Computed values

Ag₄TeO₅ (I-4m2); r²SCAN; formation enthalpy -0.50 eV per atom
TiSbCO₅ (C2/m); r²SCAN+U+rVV10; density ρ 3.53 g/cm3; energy above the lowest-energy combination of other phases 84 meV per atom
Fr₂KSb (P6₃/mmc); HSE; theoretical band gap 0.50 eV
CsTiTe₂ (P-3m1); r²SCAN; density ρ 5.29 g/cm3; energy above the lowest-energy combination of other phases 108 meV per atom; cohesive energy E_c 3.48 eV per atom